{"formula": "gaseous AlCl2(StBu)⁺", "case": "doublet, cation of: (tert-butanethiolato)dichloroaluminium", "xc": "ωB97X-D3(BJ)", "Hirshfeld atomic charge of Al [e]": 0.54, "Hirshfeld (stockholder) charge of each Cl atom [e]": -0.11, "Hirshfeld charge on the tert-butanethiolato ligand [e]": 0.68, "Al Hirshfeld spin population": 0.03, "Hirshfeld spin density on each chlorine atom": 0.01, "Hirshfeld spin population on the tert-butanethiolato ligand": 0.94}
{"formula": "gaseous AlMe2(SH)⁻", "case": "doublet, anion of: dimethyl(sulfanyl)aluminium", "xc": "ωB97X-D3(BJ)", "Hirshfeld atomic charge of Al [e]": 0.06, "Hirshfeld charge q(CH3) of each methyl ligand [e]": -0.35, "net charge on the sulfhydryl group from Hirshfeld population analysis [e]": -0.37, "Al Hirshfeld spin population": 0.74, "Hirshfeld spin population ρ_spin of each coordinated methyl group": 0.1, "Hirshfeld spin population on the sulfanyl ligand": 0.08}
{"formula": "gaseous AlMe", "case": "name: methylaluminium", "xc": "ωB97X-D3(BJ)", "Hirshfeld atomic charge of Al [e]": 0.24, "q_Hirshfeld(CH₃) [e]": -0.24}
{"formula": "gaseous Al(OH)2⁺", "case": "singlet, cation of: dihydroxoaluminium", "xc": "ωB97X-D3(BJ)", "remark": "a structure keeps a stray imaginary mode", "Hirshfeld atomic charge of Al [e]": 1.20, "Hirshfeld charge per hydroxo ligand [e]": -0.10}
{"formula": "gaseous AlMe(iPr)", "case": "name: isopropyl(methyl)aluminium", "xc": "ωB97X-D3(BJ)", "Hirshfeld atomic charge of Al [e]": 0.36, "q_Hirshfeld(CH₃) [e]": -0.19, "q_Hirshfeld(iPr) [e]": -0.17, "Al Hirshfeld spin population": 0.77, "Hirshfeld spin population on the methyl ligand": 0.10, "Hirshfeld spin population on the isopropyl ligand": 0.13}
{"formula": "gaseous AlFCl⁻", "case": "singlet, anion of: chlorofluoroaluminium", "xc": "ωB97X-D3(BJ)", "Hirshfeld atomic charge of Al [e]": -0.14, "Hirshfeld atomic charge of F [e]": -0.40, "Hirshfeld atomic charge of Cl [e]": -0.45}
{"formula": "gaseous Al(SiH3)Cl2⁺", "case": "doublet, cation of: dichloro(silyl)aluminium", "xc": "ωB97X-D3(BJ)", "Hirshfeld atomic charge of Al [e]": 0.65, "summed Hirshfeld charge of the atoms in the silyl ligand [e]": 0.44, "Hirshfeld (stockholder) charge of each Cl atom [e]": -0.05, "Al Hirshfeld spin population": 0.27, "Hirshfeld spin on the silyl ligand": 0.56, "Hirshfeld spin density on each chlorine atom": 0.09}
{"formula": "gaseous AlMe⁺", "case": "doublet, cation of: methylaluminium", "xc": "ωB97X-D3(BJ)", "Hirshfeld atomic charge of Al [e]": 0.90, "q_Hirshfeld(CH₃) [e]": 0.10, "Al Hirshfeld spin population": 0.68, "Hirshfeld spin population on the methyl ligand": 0.32}
{"formula": "gaseous Al(iBu)3⁺", "case": "doublet, cation of: triisobutylaluminium (TIBA)", "xc": "ωB97X-D3(BJ)", "Hirshfeld atomic charge of Al [e]": 0.54, "least positive Hirshfeld charge on one isobutyl ligand [e]": 0.02, "most positive Hirshfeld charge on one isobutyl ligand [e]": 0.41, "Al Hirshfeld spin population": 0.12, "lowest Hirshfeld spin population on one isobutyl ligand": 0.04, "highest Hirshfeld spin population on one isobutyl ligand": 0.75}